At the HSE level, a substitutional Si impurity at the Ga site (8-fold site) in tetragonal CaGa$_{3}$Rh in I4mm (substitution level 1/15) shows a substitution energy of -0.07 eV.
According to HSE, In substituting for Ge (site 4 of 8) in SnGe8C in Cm (1 in 24) has a substitution energy of 0.82 eV.
At the r²SCAN level, a neutral Cs vacancy in Cs2Mn3Te4 in Ibam (36-atom cell) (remark: not the ground state) shows a net spin moment of the cell of 59 μB and a largest spin moment on one atom of 4.558 μB.
At the HSE level, InGa2Al2Sb5 in Cm shows a theoretical smallest direct gap of 1.143 eV.
At the GGA-PBEsol level, a substitutional Zn impurity at the In site (site 2 of 3) in tetragonal AgCa$_{2}$In$_{8}$ in P4/mmm (substitution level 1/32) shows a density of states within about 0.4 eV of the Fermi level of 0.430 states/eV per atom.
According to HSE, the (10-10) surface of Au7Cu2 in P-62m (20.0 Å film) (remark: doubtful) has a work function of 5.01 eV.
At the HSE level, a substitutional Sn impurity at the Mg site in cubic Ba$_{2}$MgO$_{6}$Ru in Fm-3m (substitution level 1/4) (remark: not the ground state; doubtful: the run may have ended in a false, metastable or unconverged electronic or spin state) shows a density of states within about 0.4 eV of the Fermi level of 0.103 states/eV per atom and a spin polarisation near the Fermi level of 99.96 %.
At the SevenNet-0 (machine-learned potential) level, Li2TlAlSe4 in C2 shows a volume of 25.9 Å³/atom.